Calculated properties

formula	symmetry	functional	average DOS within approximately ±0.4 eV of the Fermi level [states/eV per atom]
AgGaTe2	R3m	revTPSS	0.257
Sc3Zr	Pmmn	DFT-LDA	1.575